Q: What does PET-OMat-S (machine-learned potential) give for a bromine dopant on a chlorine site (Br_Cl) in a sheet of TaGaOCl4 (1 in 16)?
A: The substitution energy is 0.5 eV.

Task: estimate the hybrid DFT (HSE06) result for a chromium dopant on a copper site (Cr_Cu) (site 1 of 2) in kesterite Cu2ZnSnSe4 (I-4, #82) (1 in 8) (remark: doubtful: it includes the strain energy of another functional's geometry).
Answer: substitution energy 0.3 eV

Q: What does DFT-PBEsol give for a bismuth dopant on a sulfur site (Bi_S) (site 4 of 4) in Cd4HgS4Se (P1, #1) (1 in 12) (remark: doubtful)?
A: The substitution energy is 2.3 eV.

Q: What does DFT-PBEsol give for an iodine dopant on a tellurium site (I_Te) in La5Co2Te (Fmmm, #69) (1 in 4)?
A: The substitution energy is 0.7 eV.

Q: What does mBEEF give for Br substituting for Te (site 3 of 3) in Au2GaTe3 (Cc) (1 in 18) (remark: doubtful: it includes the strain energy of another functional's geometry)?
A: The substitution energy is -0.4 eV.

Q: What does PET-OMat-S (machine-learned potential) give for a nickel dopant on a platinum site (Ni_Pt) (next to 12 Pt) in Pt7Cu (Fm-3m, #225) (1 in 28)?
A: The substitution energy is -0.2 eV.

Q: What does hybrid DFT (HSE06) give for a phosphorus dopant on an oxygen site (P_O) (site 7 of 7) in CsHS2O7 (P-1, #2) (1 in 28)?
A: The substitution energy is 3.7 eV.

Task: estimate the DFT (r2SCAN) result for a strontium dopant on a cesium site (Sr_Cs) in CsCaHF2 (P4/mmm, #123) (1 in 8).
Answer: substitution energy 1.9 eV

Task: estimate the MS-B86bl result for a lead dopant on a zinc site (Pb_Zn) in wurtzstannite Cu2ZnSiSe4 (1 in 4) (remark: doubtful: it includes the strain energy of another functional's geometry).
Answer: substitution energy 1.0 eV

Task: estimate the DFT (r2SCAN) result for a silver dopant on a nickel site (Ag_Ni) in TiNiAl5 (P4/mmm, #123) (1 in 4).
Answer: substitution energy 2.5 eV

Task: estimate the GAM result for a cadmium dopant on a magnesium site (Cd_Mg) in MgBeSi2P4 (I-4, #82) (1 in 4).
Answer: substitution energy 0.5 eV

Task: estimate the hybrid DFT (HSE06) result for a silicon dopant on a gallium site (Si_Ga) in LaYPd5Ga2 (P4/mmm, #123) (1 in 8).
Answer: substitution energy -0.5 eV

Q: What does DFT (r2SCAN) give for K substituting for Rb in CsRbAuP (P21/m) (1 in 8)?
A: The substitution energy is 0.0 eV.

Q: What does DFT-PBEsol give for a chlorine dopant on a sulfur site (Cl_S) (site 2 of 3) in La3CuGeS7 (P6_3, #173) (1 in 14)?
A: The substitution energy is 0.6 eV.

Q: What does DFT-PBEsol give for a barium dopant on a lanthanum site (Ba_La) in La2Ru3Co (R-3m, #166) (1 in 8)?
A: The substitution energy is 1.9 eV.

Q: What does DFT (r2SCAN) give for a zinc dopant on an aluminum site (Zn_Al) (next to 6 Al, 3 Ta and 3 Ti) in Ti3Ta2Al2C3 (R3m, #160) (1 in 8)?
A: The substitution energy is 0.7 eV.